Computed values

crystal, space group, theory, result
ScMoC₂, R-3m, r2SCAN, Mo quadrupolar coupling constant CQ (absolute value) 4.66 MHz; max. NQR freq. (Mo) 1.40 MHz; electric field gradient (EFG) Vzz at carbon nuclei -0.70 ×10²¹ V/m²; carbon electric field gradient (EFG) asymmetry parameter 0.00
LaCoC₂, P4₁, r2SCAN, Co quadrupolar coupling constant CQ (absolute value) 48.6 MHz; max. NQR freq. (Co) 10.1 MHz
Ba₂AuZn, P4/mmm, r2SCAN, Zn quadrupolar coupling constant CQ (absolute value) 5.06 MHz; max. NQR freq. (Zn) 1.52 MHz
RbKZn₂Sb₂, P-3m1, r²SCAN+rVV10, K quadrupolar coupling constant CQ (absolute value) 0.924 MHz; max. NQR freq. (K) 0.462 MHz; electric field gradient (EFG) Vzz at zinc nuclei 11.2 ×10²¹ V/m²; zinc electric field gradient (EFG) asymmetry parameter 0.00; Zn quadrupolar coupling constant CQ (absolute value) 33.2 MHz; max. NQR freq. (Zn) 9.95 MHz
SrErCuTe₃, Cmcm, r²SCAN+rVV10, Cu quadrupolar coupling constant CQ (absolute value) 3.83 MHz; max. NQR freq. (Cu) 2.01 MHz
Cu6InO8, Fm-3m, r2SCAN, In quadrupolar coupling constant CQ (absolute value) 26.9 MHz; max. NQR freq. (In) 4.48 MHz; electric field gradient (EFG) Vzz at oxygen nuclei -9.31 ×10²¹ V/m²; oxygen electric field gradient (EFG) asymmetry parameter 0.20; O quadrupolar coupling constant CQ (absolute value) 5.76 MHz; max. NQR freq. (O) 1.72 MHz
VS2, Fmm2, r²SCAN+rVV10, S quadrupolar coupling constant CQ (absolute value) 8.76 MHz; max. NQR freq. (S) 4.38 MHz
Zr₂CuAl, Amm2, r2SCAN, Al quadrupolar coupling constant CQ (absolute value) 10.0 MHz; max. NQR freq. (Al) 3.00 MHz
MgPd₂Bi, P4/mmm, r2SCAN, Pd quadrupolar coupling constant CQ (absolute value) 44.3 MHz; max. NQR freq. (Pd) 13.3 MHz; electric field gradient (EFG) Vzz at bismuth nuclei -14.4 ×10²¹ V/m²; bismuth electric field gradient (EFG) asymmetry parameter 0.00; Bi quadrupolar coupling constant CQ (absolute value) 147 MHz; max. NQR freq. (Bi) 24.4 MHz
InNbS₂, P6₃/mmc, r2SCAN, Nb quadrupolar coupling constant CQ (absolute value) 27.2 MHz; max. NQR freq. (Nb) 4.53 MHz; electric field gradient (EFG) Vzz at sulfur nuclei -0.53 ×10²¹ V/m²; sulfur electric field gradient (EFG) asymmetry parameter 0.00; S quadrupolar coupling constant CQ (absolute value) 0.883 MHz; max. NQR freq. (S) 0.442 MHz
InAsO₃, R3m, r2SCAN, As quadrupolar coupling constant CQ (absolute value) 211 MHz; max. NQR freq. (As) 106 MHz; electric field gradient (EFG) Vzz at oxygen nuclei -10.0 ×10²¹ V/m²; oxygen electric field gradient (EFG) asymmetry parameter 0.65; O quadrupolar coupling constant CQ (absolute value) 6.19 MHz; max. NQR freq. (O) 1.74 MHz
MgZrGa₂, P4/mmm, r2SCAN, Zr quadrupolar coupling constant CQ (absolute value) 4.89 MHz; max. NQR freq. (Zr) 1.47 MHz; electric field gradient (EFG) Vzz at gallium nuclei 8.38 ×10²¹ V/m²; gallium electric field gradient (EFG) asymmetry parameter 0.91; Ga quadrupolar coupling constant CQ (absolute value) 34.6 MHz; max. NQR freq. (Ga) 19.6 MHz